At the r²SCAN level, Ir migration by the vacancy mechanism in Ni2Si in Pnma (on Ni's site, paired with a vacancy of Ni, axes b < a < c) shows a QTAIM charge of Ir in the ground-state configuration of -1.73 e, a m_Ir, lowest-energy state of 0 Bohr magnetons, a defect relaxation volume in the ground state of 1.4 Å3, a shortest Ir-Si distance in the lowest-energy state of 2.34 Å and a shortest Ir-Ni distance in the lowest-energy state of 2.63 Å.

According to r²SCAN, an extra Ir atom in hydrogenated amorphous carbon (a-C:H) with 36% H (charge +1, mean over cells' lowest sites) (remark: the glass is a bond-switching model; charge or spin leaves the guest in some cells) has an atoms-in-molecules (AIM) charge on Ir of 0.43 e and a total spin magnetic moment of 0.0 Bohr magnetons.

According to r²SCAN on r²SCAN+rVV10 geometries, a surface Ir atom (bonded to 9 Ir, and to Nb of the adsorbate; 1.3 Å below the adsorbate-free surface's top heavy atom) beside reacted NbCl5 (split into Cl4Nb (on Ir and O) and Cl (on Ir)) on p(2×2)-O/Ir(111) (0.25 ML, fcc hollow) (areal coverage of 0.98 per square nanometer) (remark: other products may be lower) has a net Bader charge of the iridium atom in the ground state of -0.26 e and a Q_Bader of Ir (final state, incl. core-hole charge) of -0.40 e.

At the r²SCAN level, iridium hopping between interstitial positions in tantalum(III) nitride (TaN) in No. 189 shows a QTAIM charge of Ir in the ground-state configuration of -1.52 e, a m_Ir, lowest-energy state of 0 Bohr magnetons, a defect relaxation volume in the ground state of 23.1 Å3, a shortest Ir-Ta distance in the lowest-energy state of 2.25 Å and a shortest Ir-N distance in the lowest-energy state of 2.29 Å.

At the r²SCAN level, Ir migration by the vacancy mechanism in ZrN in Fm-3m (on Zr's site, paired with a vacancy of Zr) shows a Bader atomic charge of iridium in the transition-state configuration of -0.27 e, an Ir magnetic moment at the saddle point of 0 Bohr magnetons, a transition-state relaxation volume of 5.7 Å3, a shortest Ir-N interatomic distance at the saddle point of 2.02 Å and a shortest Ir-Zr interatomic distance at the saddle point of 2.58 Å.

At the r²SCAN level, a single interstitial Ir atom in a-TiSi2O6 (in charge state +1, mean value across supercells) (remark: a learned potential made the glass) shows a Bader atomic charge of Ir at the TS of the hop of 0.67 e, a total magnetic moment at the transition state of migration of 0.0 Bohr magnetons, a closest-atom distance from Ir in the transition-state configuration for migration of 2.04 Å and a strain energy of the glass at the transition state of migration of 2.06 eV.

At the r²SCAN level, Ir migration by the interstitial mechanism in Nb in Im-3m shows a Bader atomic charge of iridium in the transition-state configuration of -1.93 e, an Ir magnetic moment at the saddle point of 0 Bohr magnetons, a transition-state relaxation volume of 24.8 Å3 and a shortest Ir-Nb interatomic distance at the saddle point of 2.39 Å.

According to r²SCAN, a single interstitial Ir atom in a-Nb2O5 (charge state +3, averaged over the lowest-energy site in each cell) (remark: a learned potential made the glass) has an atoms-in-molecules (AIM) charge on Ir of 1.52 e and a total spin magnetic moment of 0.0 Bohr magnetons.